First-principles data

When Ca12Si3GeO4 (space group Pmm2, orthorhombic) is calculated with PBE+D3(BJ), the ΔH_mix relative to Ca3SiO (Imma) and Ca3GeO (Imma) is 0.138 meV atom⁻¹.